DFT results

r²SCAN predicts that InNb$_5$ (P4/mmm, tetragonal) has a ρλ along the worst axis of 17.3 ×10⁻¹⁶ Ω m².
r²SCAN gives CuRhNi$_2$ (P4/mmm, tetragonal) a reflectance at 450 nm of 67 %, a reflectance at 550 nm of 71 %, a reflectance at 633 nm of 73 % and a reflectance at 650 nm of 74 %.
r²SCAN gives Pt$_{12}$PdMn$_3$ (P4/mmm, tetragonal) a shear modulus of 86.2 GPa, a Young's modulus of 230 GPa, a Poisson coefficient of 0.33, a ρ of 18.1 g/cc, a bulk modulus under hydrostatic loading of 232 GPa and an elastic anisotropy index Aᵁ of 0.40.
r2SCAN+rVV10 predicts that monoclinic Ag1 N2 O6 (C2/c) has a mean net atomic charge of Ag from Bader analysis of 1.12 e, a mean net atomic charge of N from Bader analysis of 0.92 e and a mean net atomic charge of O from Bader analysis of -0.49 e.
r2SCAN+U gives PtNi$_3$O$_6$ (P2$_1$/c, monoclinic) a ΔE$_f$ of -0.9 eV/atom.
r²SCAN predicts that In$_2$Pd$_4$MgSc (R$\bar{3}$m, rhombohedral) has a single-crystal elastic constant C11 of 197 GPa, a single-crystal elastic constant C12 of 95.9 GPa, a single-crystal elastic constant C13 of 81.8 GPa, a single-crystal elastic constant C33 of 218 GPa, a single-crystal elastic constant C44 of 33.6 GPa and a single-crystal elastic constant C14 of -19.2 GPa.
r²SCAN predicts that Rh$_2$NiLu$_3$ (P4/mmm, tetragonal) has a main component V$_{zz}$ of the EFG tensor at Ni of 0.22 ×10²¹ V/m², a quadrupole asymmetry parameter for nickel of 0.00, an absolute value of eQV_zz/h at the nickel nucleus of 0.853 MHz, a highest NQR transition frequency for Ni of 0.426 MHz, a main component V$_{zz}$ of the EFG tensor at Rh of 1.13 ×10²¹ V/m² and a quadrupole asymmetry parameter for rhodium of 0.00.
r²SCAN gives Au$_3$RhSr$_2$Ge$_4$ (P$\bar{4}$m2, tetragonal) a spectral width of the indefinite-permittivity range of 0.00 eV and an average interband ε₂ between 800 and 2500 nm of 32.
r2SCAN+rVV10 gives PaLa$_2$Cs$_2$S$_6$ (C2/m, monoclinic) a Pa local moment of 0.90 Bohr magnetons.
r2SCAN+U predicts that PuLiCsBr$_6$ (P$\bar{3}$1c, trigonal) has a number of 5p electrons per cesium atom in filled states of 6.0, a cesium 5p band centre (filled states only, valence band top at zero) of -6.49 eV, a number of 6d electrons per plutonium atom in filled states of 2.3, a number of 5f electrons per plutonium atom in filled states of 4.9, a plutonium 5f band centre (filled states only, valence band top at zero) of -1.56 eV and a number of 4p electrons per bromine atom in filled states of 5.4.
r²SCAN predicts that In$_2$Ag$_3$Mg$_4$ (C2/m, monoclinic) has a volume of 20 Å3/atom.
r²SCAN gives ordered Mg$_{1.5}$Zn$_{3.5}$Au$_2$ (C2/m, monoclinic) a ħω_p (intraband, unscreened) of 6.15 eV, a smallest eigenvalue of the unscreened plasma frequency tensor of 5.24 eV, a first (lowest) plasmon energy of 12.31 eV, a −ε′/ε″ (633 nm) of 0.80, a percentage of solar radiation absorbed by an opaque slab of 25 % and a visible light transmission (VLT) through a 10 nm film of 19 %.
r²SCAN predicts that CaCu2O4 (I41/amd) has a ΔE$_f$ of -1.4 eV/atom.
r²SCAN gives AlPt$_5$Pd$_2$ (I4/mmm, tetragonal) a Fermi-level DOS projected onto Pd 4d orbitals (per eV per Pd atom) of 0.92, a Fermi-level DOS projected onto Pt 5d orbitals (per eV per Pt atom) of 0.91 and a Fermi-level DOS projected onto Al 3p orbitals (per eV per Al atom) of 0.073.
r²SCAN predicts that Au$_4$LaSr (Immm, orthorhombic) has a Fermi-level DOS projected onto Sr 4d orbitals (per eV per Sr atom) of 0.56, a Fermi-level DOS projected onto La 5d orbitals (per eV per La atom) of 1.40, a Fermi-level DOS projected onto La 4f orbitals (per eV per La atom) of 0.16 and a Fermi-level DOS projected onto Au 5d orbitals (per eV per Au atom) of 0.055.
r2SCAN shifted to the HSE06 gap predicts that InPuF6 (Fm-3m) has a n$_∞$ of 1.41, a high-frequency dielectric constant ε$_∞$ of 1.99, a refractive index n (λ = 589 nm) of 1.42, an Abbe value of 50, a photon energy hν at the 1 per micron onset of direct absorption of 3.79 eV and a calculated E$_{onset}$ − E$_g$ of 0.33 eV.